Calculated properties

a regular Si-Si bond with added 2 F near the interface of SiO2 on relaxed Si0.5Ge0.5(001), 0.7 Å into the Si0.5Ge0.5 from interface 2 | r2SCAN (remark: one site in one model; not checked against measurements) | binding energy (positive if bound) relative to 2 free F atoms (charge 0 before and after): 9.62 eV | binding energy (positive if bound) relative to 2 free F atoms (Fermi level at the VBM of Si0.5Ge0.5): 9.62 eV | binding energy (positive if bound) relative to 2 free F atoms (Fermi level at mid-gap of Si0.5Ge0.5): 9.62 eV | binding energy (positive if bound) relative to 2 free F atoms (Fermi level at the CBM of Si0.5Ge0.5): 9.62 eV
an O vacancy with added 2 F near the interface of SiO2 on the polar faces of 4H-SiC (model 3), 0.8 Å into the amorphous SiO2 from interface 1, the Si face, (0001), of 4H-SiC against SiO2 | HSE06 (remark: one site in one model; not checked against measurements) | binding energy (positive if bound) relative to 2 free F atoms (charge 0 before and after): 9.81 eV | binding energy (positive if bound) relative to 2 free F atoms (Fermi level at the VBM of 4H-SiC): 9.81 eV | binding energy (positive if bound) relative to 2 free F atoms (Fermi level at mid-gap of 4H-SiC): 9.81 eV | binding energy (positive if bound) relative to 2 free F atoms (Fermi level at the CBM of 4H-SiC): 9.81 eV
an O vacancy with added 2 F near the interface of monoclinic HfO2(001) on amorphous SiO2, 2.5 Å into the monoclinic HfO2 from interface 1 | r2SCAN (remark: one site in one model; not checked against measurements) | binding energy (positive if bound) relative to 2 free F atoms (charge +1 before and after): 9.34 eV | binding energy (positive if bound) relative to 2 free F atoms (charge 0 before and after): 11.72 eV | binding energy (positive if bound) relative to 2 free F atoms (Fermi level at the VBM of monoclinic HfO2): 6.53 eV | binding energy (positive if bound) relative to 2 free F atoms (Fermi level at mid-gap of monoclinic HfO2): 10.75 eV | binding energy (positive if bound) relative to 2 free F atoms (Fermi level at the CBM of monoclinic HfO2): 11.39 eV
complex of one nitrogen vacancy and 2 fluorine atoms near the interface of HfO2 on GaN(0001), depth 1.5 Å in the GaN, Ga-polar (0001) face against HfO2, interface 1 | HISS (remark: one site in one model; the defect moves or rebonds away from this site; includes a wider rearrangement of the stack; not checked against measurements) | binding energy (positive if bound) relative to 2 free F atoms (charge +1 before and after): 8.91 eV | binding energy (positive if bound) relative to 2 free F atoms (Fermi level at the VBM of GaN): 4.96 eV | binding energy (positive if bound) relative to 2 free F atoms (Fermi level at mid-gap of GaN): 8.91 eV | binding energy (positive if bound) relative to 2 free F atoms (Fermi level at the CBM of GaN): 9.06 eV